Calculated properties

Within PBEsol (partly with r²SCAN force constants) + T-matrix and Boltzmann transport, substitutional As on the Zn site in indium gallium zinc oxide (R3m) (modeled as ordered, q = +3 defects at 1E20/cm³, no phonon scattering by electrons or holes) (remark: the same calculation in r2SCAN missed its lab check on dopants that give free carriers; the real, disordered material conducts heat much less well) is found to have a mean phonon-defect scattering rate at 0.5 THz (mass perturbation only) of 0.00012 ns⁻¹, a mean phonon-defect scattering rate at 1 THz (mass perturbation only) of 0.0021 ns⁻¹, a mean phonon-defect scattering rate at 1.5 THz (mass perturbation only) of 0.012 ns⁻¹, a mean phonon-defect scattering rate at 2 THz (mass perturbation only) of 0.063 ns⁻¹, a mean phonon-defect scattering rate at 3 THz (mass perturbation only) of 1.2 ns⁻¹ and a mean phonon-defect scattering rate at 4 THz (mass perturbation only) of 3.6 ns⁻¹.